r2SCAN gives a (100)-oriented IrSiS surface (P2₁/c) a VBM depth below vacuum of 5.63 eV.
r2SCAN gives a (111) slab of Mg₁₁Cu₂Sb₈ (magnesium copper antimonide) (P1̄) a VBM depth below vacuum of 3.96 eV.
r2SCAN predicts that the (130) surface of CaNiO3 (Cmcm) (no spin) has a VBM depth below vacuum of 4.55 eV.
r2SCAN+rVV10 predicts that a (102) slab of Mg₂HgZnSe₄ (magnesium mercury zinc selenide) (I4̄2m) has a VBM depth below vacuum of 6.14 eV.
r2SCAN+rVV10 predicts that a (010) slab of InGaS₂ (indium gallium sulfide) (Pmn2₁) has a VBM depth below vacuum of 6.53 eV.
r2SCAN gives a (110)-oriented chalcopyrite MgSiN₂ surface (I4̄2d) a VBM depth below vacuum of 5.48 eV.
r2SCAN+rVV10 gives a (233)-oriented Sc₁₀O₆Se₉ surface (P1̄) a VBM depth below vacuum of 4.83 eV.
r2SCAN+rVV10 predicts that a (0001)-oriented Li₂Ca₁₁Si₄S₁₄ surface (P3̄m1) has a VBM depth below vacuum of 3.74 eV.
r2SCAN+U predicts that the (100) surface of Cu2Ta4O11 (C2221) has a VBM depth below vacuum of 6.54 eV.
r2SCAN+rVV10 predicts that the (010) surface of YIn11N12 (Pmc21) has a VBM depth below vacuum of 4.91 eV.
r2SCAN gives a (010)-oriented PON surface (Cc) a VBM depth below vacuum of 8.73 eV.
r2SCAN+rVV10 gives a (110)-oriented half-Heusler FeTiTe surface (spin polarisation off) a VBM depth below vacuum of 3.90 eV.